{"compound": "Ta6V7", "space_group": "R-3m", "system": "(10-11) surface plane, slab thickness = 4.3 Å", "method": "r2SCAN+SOC", "DOS near EF (about ±0.2 eV) [states/eV per atom]": 1.494}
{"compound": "TiRhAs", "space_group": "P-62m", "system": "(10-10) surface plane, slab thickness = 5.6 Å", "method": "PBEsol", "DOS near EF (about ±0.2 eV) [states/eV per atom]": 1.202}
{"compound": "YRhGe", "space_group": "Pnma", "system": "(110) surface, 5.4 Å film", "method": "r2SCAN", "DOS near EF (about ±0.2 eV) [states/eV per atom]": 0.579}
{"compound": "AuAg4", "space_group": "I4/mmm", "system": "(1 0 1) surface plane, slab thickness = 8.5 Å", "method": "r2SCAN", "DOS near EF (about ±0.2 eV) [states/eV per atom]": 0.291}
{"compound": "Sc2Ni6Si", "system": "(100) film, about 8 Å thick (on the ordered crystal's own axes), with Co for the outermost Ni", "method": "r2SCAN", "DOS near EF (about ±0.2 eV) [states/eV per atom]": 0.780, "spin polarisation near the Fermi level [%]": -15.79, "maximum site-projected spin moment [μB]": 1.552}
{"compound": "ZrIrAs", "space_group": "Imm2", "system": "(1 0 0) surface plane, slab thickness = 6.2 Å", "method": "PBEsol", "DOS near EF (about ±0.2 eV) [states/eV per atom]": 0.509}
{"compound": "YbAu3", "space_group": "Pmmn", "system": "(1 0 0) surface plane, slab thickness = 7.4 Å", "method": "PBEsol", "remark": "doubtful", "DOS near EF (about ±0.2 eV) [states/eV per atom]": 3.052}
{"compound": "Cs2TaBr6", "space_group": "Fm-3m", "system": "(110) surface, 7.5 Å film", "method": "r2SCAN", "DOS near EF (about ±0.2 eV) [states/eV per atom]": 1.342}
{"compound": "Sc2GaSn3", "space_group": "I41/amd", "system": "(0 0 1) surface plane, slab thickness = 7.5 Å", "method": "HISS", "DOS near EF (about ±0.2 eV) [states/eV per atom]": 0.708}
{"compound": "RuCu", "system": "(11-20) thin film, thickness ≈ 8 Å, Co substituted for the outermost Ru", "method": "BEEF-vdW", "DOS near EF (about ±0.2 eV) [states/eV per atom]": 1.206, "spin polarisation near the Fermi level [%]": -8.20, "maximum site-projected spin moment [μB]": 1.661}
{"compound": "Ta5S8", "space_group": "C2/m", "system": "2D sheet, layer count 2", "method": "r2SCAN-L", "remark": "doubtful", "DOS near EF (about ±0.2 eV) [states/eV per atom]": 0.297}
{"compound": "MgHfZn", "system": "(100) thin film, thickness ≈ 8 Å, Cd substituted for the outermost Mg", "method": "WC", "DOS near EF (about ±0.2 eV) [states/eV per atom]": 0.723}
{"compound": "K2NiCl4", "space_group": "I4/mmm", "system": "(1 0 0) surface plane, slab thickness = 11.8 Å", "method": "PBEsol", "remark": "doubtful", "DOS near EF (about ±0.2 eV) [states/eV per atom]": 0.167, "spin polarisation near the Fermi level [%]": -38.34, "maximum site-projected spin moment [μB]": 1.393}
{"compound": "TiNiAl2", "space_group": "P3m1", "system": "(11-20) surface plane, slab thickness = 8.4 Å", "method": "BEEF-vdW", "DOS near EF (about ±0.2 eV) [states/eV per atom]": 0.786}
{"compound": "hafnium disilicide (HfSi2)", "system": "(0001) thin film, roughly 11 angstroms thick", "method": "HSE06", "DOS near EF (about ±0.2 eV) [states/eV per atom]": 0.310}
{"compound": "InGaBi2", "system": "(110) thin film, film thickness ~13 Å, plane indexed on the ordered lattice, Sb replacing the outermost Bi atoms", "method": "TASK", "remark": "doubtful", "DOS near EF (about ±0.2 eV) [states/eV per atom]": 0.341}
{"compound": "Nb2MnSi2", "space_group": "P4/mbm", "system": "(100) surface, 9.5 Å film", "method": "PBEsol", "remark": "not the ground state", "DOS near EF (about ±0.2 eV) [states/eV per atom]": 0.795, "spin polarisation near the Fermi level [%]": 20.08, "maximum site-projected spin moment [μB]": 2.326}
{"compound": "SrCaAu2Zn2", "space_group": "P-3m1", "system": "(11-20) surface plane, slab thickness = 4.5 Å", "method": "HSE06", "DOS near EF (about ±0.2 eV) [states/eV per atom]": 0.577}
{"compound": "Ru2CoNiAl4", "space_group": "I4/mmm", "system": "(1 0 0) surface plane, slab thickness = 6.2 Å", "method": "HISS", "DOS near EF (about ±0.2 eV) [states/eV per atom]": 0.278}
{"compound": "HfRuGa", "space_group": "P-62m", "system": "(10-10) surface, 18.2 Å film", "method": "AM05", "DOS near EF (about ±0.2 eV) [states/eV per atom]": 0.524}
{"compound": "InGaPSb", "space_group": "P3m1", "method": "r2SCAN", "DOS near EF (about ±0.2 eV) [states/eV per atom]": 0.124}
{"compound": "Ta2Rh2In", "system": "(001) film, about 8 Å thick (on the ordered crystal's own axes), with Nb for the outermost Ta", "method": "PBEsol", "DOS near EF (about ±0.2 eV) [states/eV per atom]": 1.050}
{"compound": "CaPdNiAl5", "space_group": "Imm2", "system": "(0 1 0) surface plane, slab thickness = 10.9 Å", "method": "PBEsol", "DOS near EF (about ±0.2 eV) [states/eV per atom]": 0.453}
{"compound": "MgCu3Zn2", "space_group": "P63/mmc", "system": "(10-10) surface, 7.2 Å film", "method": "r2SCAN+D4", "DOS near EF (about ±0.2 eV) [states/eV per atom]": 0.281}